Q: What does PBEsol + Landauer transport give for O at the Σ9 (114)[1-10] symmetric tilt grain boundary in bcc W (interstitial, 4.69 solute atoms per nm²) (remark: the same calculation in r2SCAN missed its lab check on pure metals' clean boundaries; the solute changed the boundary's structure; the functionals differ widely on the added resistance; may not be converged)?
A: The excess specific resistance relative to the clean boundary is 0.19 fΩ m², the AR is 1.41 fΩ m², the 1 − T̄ (T̄ = mean electron transmission probability) is 57.4 % and the conductance per area from the Landauer formula is 0.4055 ×10¹⁵ S/m².

Task: estimate the r2SCAN + Landauer transport result for the Zn-decorated Σ9 (114)[1-10] symmetric tilt grain boundary in fcc Rh (substitutional at Rh site, 0.82 solute atoms/nm²) (remark: this method missed its lab check on pure metals' clean boundaries; may not be converged).
Answer: excess specific resistance relative to the clean boundary 0.046 fΩ m², AR 0.455 fΩ m², 1 − T̄ (T̄ = mean electron transmission probability) 51.9 % and conductance per area from the Landauer formula 1.141 ×10¹⁵ S/m²